First-principles data

Q: What does PET-OMat-S (machine-learned potential) give for v_Se (q = 0) (site 5 of 6) in magnesium cadmium zinc selenide MgCd₂Zn₃Se₆ (space group P3m1) (vs. pure elements, 36 atoms/cell)?
A: The defect formation energy is 3.33 eV.

Q: What does HSE give for Sc_Ga (q = 0) (site 1 of 3) in scandium gallium germanide Sc₄Ga₃Ge (space group Pmm2) (vs. pure elements, 32 atoms/cell) (remark: doubtful: it includes the strain energy of another functional's geometry)?
A: The defect formation energy is 2.57 eV.

Task: estimate the r²SCAN result for v_As (q = 0) (site 1 of 4) in Ga₇P₃As₄ (space group Imm2) (vs. pure elements, 28 atoms/cell).
Answer: defect formation energy 3.53 eV

Task: estimate the HSE result for a neutral Se vacancy in PbSe (space group P-3m1) (36-atom cell, Pb-rich) (remark: doubtful: it includes the strain energy of another functional's geometry).
Answer: defect formation energy 1.10 eV

Task: estimate the PET-OMat-S (machine-learned potential) result for Teᵢ (q = 0) in ordered In₀.₇₅Ga₀.₂₅Te (space group Pmmm) (vs. pure elements, 32 atoms/cell).
Answer: defect formation energy 1.37 eV

Task: estimate the HSE result for a neutral Si vacancy (site 1 of 2) in Y8Si5As (space group I-4) (28-atom cell, from the pure elements) (remark: doubtful: it includes the strain energy of another functional's geometry).
Answer: defect formation energy 2.78 eV

Q: What does r²SCAN+SOC give for a neutral N interstitial in NbAu2Zn3 (space group P4/mmm) (24-atom cell, from the pure elements)?
A: The defect formation energy is -0.50 eV.

Q: What does SOGGA11 give for v_P (q = 0) (site 1 of 3) in yttrium ruthenium nickel phosphide Y₂RuNi₃P₄ (space group P-4m2) (vs. pure elements, 30 atoms/cell) (remark: doubtful: it includes the strain energy of another functional's geometry)?
A: The defect formation energy is 0.56 eV.

Task: estimate the PET-OMAD-S (machine-learned potential) result for a neutral Ba vacancy in Ba2MgAu4Zn3 (space group P-4m2) (30-atom cell, from the pure elements).
Answer: defect formation energy 2.73 eV

Q: What does PET-OMAD-S (machine-learned potential) give for v_Nb (q = 0) (next to 4 C) in Nb₃AlC₂N₂ (space group P3m1) (vs. pure elements, 32 atoms/cell)?
A: The defect formation energy is 3.89 eV.

Task: estimate the rev-vdW-DF2 result for Au_Ag (q = 0) (12-fold site) in Au₈Ag₃In₂ intermetallic (space group Cmmm) (vs. pure elements, 26 atoms/cell) (remark: doubtful: it includes the strain energy of another functional's geometry).
Answer: defect formation energy 0.07 eV

Task: estimate the HSE result for v_Ge (q = 0) in Ti₃GeO₈ (space group P-4m2) (vs. pure elements, 48 atoms/cell) (remark: doubtful: it includes the strain energy of another functional's geometry).
Answer: defect formation energy 12.09 eV

Task: estimate the HSE result for Sb_Si (q = 0) in Y₆Si₂SbTe₃ (space group P-1) (vs. pure elements, 36 atoms/cell) (remark: doubtful: it includes the strain energy of another functional's geometry).
Answer: defect formation energy -0.91 eV

Q: What does r²SCAN give for In_P (q = 0) (site 5 of 6) in indium gallium aluminum phosphide InGaAl₄P₆ (space group P3m1) (vs. pure elements, 36 atoms/cell)?
A: The defect formation energy is 4.43 eV.

Task: estimate the r²SCAN result for Ni_Cu (q = 0) in LaYNiCu intermetallic (space group Amm2) (vs. pure elements, 24 atoms/cell).
Answer: defect formation energy -0.25 eV

Q: What does r²SCAN give for v_Zn (q = 0) (site 1 of 2) in ordered Mg₀.₂₅Cd₀.₅Zn₀.₂₅O (space group Cm) (vs. pure elements, 32 atoms/cell)?
A: The defect formation energy is 6.07 eV.

Task: estimate the optPBE-vdW result for a neutral C interstitial in Ba2SrAg6 (space group P-31m) (27-atom cell, from the pure elements) (remark: doubtful: it includes the strain energy of another functional's geometry).
Answer: defect formation energy 3.42 eV

Task: estimate the HSE result for Mg_Al (q = 0) (site 2 of 3) in Ca₂MgAu₃Al₄ intermetallic (space group P-4m2) (vs. pure elements, 30 atoms/cell) (remark: doubtful: it includes the strain energy of another functional's geometry).
Answer: defect formation energy 0.24 eV

Q: What does HSE give for Siᵢ (q = 0) in barium disilicide (space group P4₃32) (Si-rich case, periodic cell with 24 atoms) (remark: doubtful: it includes the strain energy of another functional's geometry)?
A: The defect formation energy is 2.51 eV.

Q: What does vdW-DF2 give for a neutral Ge vacancy (site 4 of 6) in SnGe11 (space group P-4m2) (24-atom cell, Ge-rich) (remark: doubtful: it includes the strain energy of another functional's geometry)?
A: The defect formation energy is 1.19 eV.

Task: estimate the WC result for v_Na (q = 0) in NaLiPo (space group P4/nmm) (vs. pure elements, 24 atoms/cell).
Answer: defect formation energy 2.28 eV

Task: estimate the r²SCAN+rVV10 result for v_O (q = 0) (site 6 of 6) in rubidium manganese oxide RbMnO₂ (space group P-1) (vs. pure elements, 24 atoms/cell) (remark: not the ground state; doubtful: the run may have ended in a false, metastable or unconverged electronic or spin state).
Answer: defect formation energy 4.54 eV

Q: What does r²SCAN give for v_La (q = 0) in lanthanum yttrium oxide La₂YO₃ (space group P-3m1) (vs. pure elements, 24 atoms/cell)?
A: The defect formation energy is 1.34 eV.

Task: estimate the MACE-MPA-0 (machine-learned potential) result for a neutral B interstitial in Rh8Al (space group I4/mmm) (27-atom cell, Rh-rich).
Answer: defect formation energy 0.02 eV

Q: What does BLYP give for v_Al (q = 0) (site 2 of 5) in ordered AlAs₀.₄Sb₀.₆ (space group Cm) (vs. pure elements, 70 atoms/cell) (remark: doubtful: it includes the strain energy of another functional's geometry)?
A: The defect formation energy is 3.24 eV.

Q: What does SOGGA give for v_Sr (q = 0) in SrCaNI (space group R3m) (vs. pure elements, 28 atoms/cell) (remark: doubtful: it includes the strain energy of another functional's geometry)?
A: The defect formation energy is 4.70 eV.

Q: What does PET-OMAD-S (machine-learned potential) give for In_Rh (q = 0) in rhodium nickel indium boride Rh₂NiInB (space group P4/mmm) (vs. pure elements, 30 atoms/cell)?
A: The defect formation energy is 2.37 eV.

Q: What does HSE give for v_Zr (q = 0) (14-fold site) in Zr₆MnIn₂ intermetallic (space group P-62m) (vs. pure elements, 27 atoms/cell) (remark: doubtful: it includes the strain energy of another functional's geometry)?
A: The defect formation energy is 2.77 eV.

Q: What does optB88-vdW give for Nᵢ (q = 0) in HfTa₅W₆ intermetallic (space group C2/m) (vs. pure elements, 24 atoms/cell) (remark: doubtful: it includes the strain energy of another functional's geometry)?
A: The defect formation energy is -2.33 eV.

Task: estimate the HSE result for v_N (q = 0) in zirconium iridium nitride Zr₃IrN (space group Cmcm) (vs. pure elements, 30 atoms/cell) (remark: doubtful: it includes the strain energy of another functional's geometry).
Answer: defect formation energy 4.19 eV

Task: estimate the HSE result for a neutral Pt-on-In antisite (site 2 of 2) in Ti12PtIn3 (space group P4/mmm) (32-atom cell, from the pure elements) (remark: doubtful: it includes the strain energy of another functional's geometry).
Answer: defect formation energy -1.66 eV

Q: What does revTPSS give for v_Ti (q = 0) (12-fold site) in titanium telluride Ti₅Te₄ (space group I4/m) (Ti-rich case, periodic cell with 27 atoms) (remark: doubtful: it includes the strain energy of another functional's geometry)?
A: The defect formation energy is 2.18 eV.